DFT results

Calculations on a neutral Y vacancy (site 1 of 2) in Y2ScInN4 (space group R3m) (32-atom cell, from the pure elements) with PET-OMat-S (machine-learned potential) yield an E$_{form}$ of 8.16 eV.
Calculations on Mn substituting for W (site 1 of 2) in WN (space group P63/mmc) (1 in 16) with r²SCAN+rVV10 (remark: doubtful: it includes the strain energy of another functional's geometry) yield a ΔE$_{sub}$ of -0.74 eV.
With PBE+D3(BJ), we obtain for a nanosheet of monoclinic In3TeSeS (space group #8) (2-layer) an average nearest-neighbor distance of 2.636 Å, a distance between the outermost atomic planes of 14.37 Å and a mean interlayer distance of 8.505 Å.
With r²SCAN, we obtain for an ultrathin sheet of orthorhombic BrGe$_{2}$P (space group Pmn2$_{1}$) (N = 2 layers) a theoretical minimum direct energy gap of 1.389 eV.
With WC, we obtain for the Si$_{\mathrm{Ga}}$ defect in orthorhombic AuGa (space group Pnma) (x_Si = 6.25%) (remark: doubtful: the k-mesh, or the interpolation on it, may be too coarse) a DOS within ~0.4 eV of E$_{F}$ of 0.271 states/eV per atom.
With r²SCAN, we obtain for tetragonal ordered AlP$_{0.4}$As$_{0.6}$ (100) (space group I$\bar{4}$m2) (slab thickness = 7.9 Å) an average nearest-neighbor distance of 2.380 Å, a slab thickness d between the centres of the outermost atoms of 6.586 Å and a min. internuclear distance of 2.328 Å.
With PW91, we obtain for orthorhombic ordered Ga$_{0.4}$Al$_{0.6}$P$_{0.6}$As$_{0.4}$ (space group Imm2) (remark: doubtful) a m$_{e}$* of 0.38 m0.
Calculations on the neutral v$_{\mathrm{Hf}}$ defect (next to 6 C) in cubic C$_{3}$Hf$_{4}$N (space group Pm$\bar{3}$m) (periodic cell with 32 atoms) with LDA yield a DOS within ~0.4 eV of E$_{F}$ of 0.252 states/eV per atom.
Calculations on the neutral Ga$_{\mathrm{Al}}$ defect in rhombohedral ordered Ga$_{0.5}$Al$_{0.5}$P (space group R3m) (28-atom supercell, referenced to the pure elements) with GGA-PBE yield an E$_{form}$ of 0.15 eV.
Calculations on Sc2O2S (space group P63/mmc) with HSE yield a theoretical maximum bandgap in the neighbourhood of the Fermi energy of 3.272 eV and a theoretical energy separation between the highest filled and lowest empty states of 3.272 eV.
Calculations on the (11-20) surface of ZrVWC2 (space group R3m) (7.7 Å film) with SevenNet-l3i5 (machine-learned potential) yield a surface formation energy of 3.13 J/m^2.
Calculations on Y3TlZnAsP3 (space group R3m) with rev-vdW-DF2 (remark: doubtful: it includes the strain energy of another functional's geometry) yield an energy relative to the composition-weighted average of Y$_{3}$TlZnP$_{4}$ and Y$_{3}$TlZnAs$_{4}$ in their P$\bar{4}$3m forms of -1.460 meV/atom.
With HSE, we obtain for cubic silver oxide (111) (slab thickness = 8.1 Å) a valence band maximum below the vacuum level of 5.76 eV.
With revPBE, we obtain for monoclinic ordered WSe$_{1.75}$Te$_{0.25}$ (space group Pm) (remark: doubtful: it includes the strain energy of another functional's geometry) a formation enthalpy of -0.40 eV per atom.
Calculations on rhombohedral Al$_{2}$NbRu$_{4}$Ti (space group R$\bar{3}$m) with r²SCAN (remark: doubtful: it includes the strain energy of another functional's geometry) yield a formation enthalpy of -0.80 eV per atom.
Calculations on In substituting for Si (site 2 of 3) in Ge3Si3N8 (space group Pm) (1 in 6) with GGA-PBEsol yield a lattice parameter a of 7.937 Å, a lattice parameter b of 3.048 Å, a c of 8.058 Å, an average distance from the dopant site to its 4 nearest neighbors of 2.014 Å and a per-atom volume change ΔV/V$_{0}$ of 4.878 %.